Computed values

According to PBEsol, L12 Fe₃Ni has a heat of formation of 0.05 eV/atom.

According to r2SCAN, Ba2GeO4 [Pnma] has a heat of formation of -2.72 eV/atom.

At the PBE level, LiAlCr4S8 [F-43m] shows a heat of formation of -0.87 eV/atom.

According to SevenNet-0 (machine-learned potential), In2SbBr [P-6m2] (remark: doubtful: it includes the strain energy of another functional's geometry) has a heat of formation of -0.27 eV/atom.

At the PBE+U level, PdCo₂F₆ [Cmce, no. 64] shows a heat of formation of -1.98 eV/atom.

At the PET-OMAD-S (machine-learned potential) level, HfTi₂N₃ [P3̄m1, no. 164] shows a heat of formation of -1.93 eV/atom.

At the r2SCAN+rVV10 level, MoSeTe [P3̄m1, no. 164] (remark: doubtful: it includes the strain energy of another functional's geometry) shows a heat of formation of -0.48 eV/atom.

Experimentally, SiC (phase not stated) has a formation enthalpy of -15 kcal/mol (298 K). At the PBE+D3(BJ) level, SiC [P63/mmc] shows a heat of formation of 0.30 eV/atom.

At the PBEsol level, VSnS₄ [Cmmm, no. 65] shows a heat of formation of -0.47 eV/atom.

In experiments on NaSn2 (phase not stated), the formation enthalpy is -20 kcal/mol, or -0.289 eV/atom (298 K). According to PBEsol, NaSn₂ [Fmmm, no. 69] has a heat of formation of -0.13 eV/atom.

According to PET-MAD-S 1.6 (machine-learned potential), ordered HfSe₀.₅S₀.₅ [Imm2, no. 44] has a heat of formation of -1.47 eV/atom.

According to PBEsol, Si4GeSn3 [P2] has a heat of formation of 0.12 eV/atom.

At the PET-OMat-S (machine-learned potential) level, ordered W₀.₂₅Mo₀.₇₅N [P6̄m2, no. 187] shows a heat of formation of -0.41 eV/atom.

At the PBE+D3(BJ) level, WVS₄ [P3̄m1, no. 164] shows a heat of formation of -0.98 eV/atom.

At the r2SCAN level, alpha-cristobalite-like CO₂ shows a heat of formation of -0.91 eV/atom.

According to r2SCAN, CaZnPt₂F₁₂ [P1̄, no. 2] (remark: doubtful: it includes the strain energy of another functional's geometry) has a heat of formation of -2.25 eV/atom.

At the MACE-MPA-0 (machine-learned potential) level, B₄Sb₃P [P4̄3m, no. 215] shows a heat of formation of 0.25 eV/atom.

According to SCAN, Co₃Pt₂Si₁₀ [I4/mmm, no. 139] (remark: doubtful: it includes the strain energy of another functional's geometry) has a heat of formation of -0.51 eV/atom.

According to PBE+U, Li₂Cr₄O₇ [C2/c, no. 15] has a heat of formation of -2.09 eV/atom.

At the MACE-MPA-0 (machine-learned potential) level, Co₂PtSi₆ [P3̄m1, no. 164] shows a heat of formation of -0.47 eV/atom.

At the LDA level, MnFeNi₆ [P4/mmm, no. 123] (remark: doubtful: it includes the strain energy of another functional's geometry) shows a heat of formation of 0.01 eV/atom.

At the PBE+U level, Ba₃V₃C₂O₁₂ [P6̄2m, no. 189] shows a heat of formation of -2.60 eV/atom.

At the rev-vdW-DF2 level, MoReSe₄ [P6̄m2, no. 187] shows a heat of formation of -0.38 eV/atom.

At the r2SCAN level, CoPtNiAl3 [Amm2] shows a heat of formation of -0.76 eV/atom.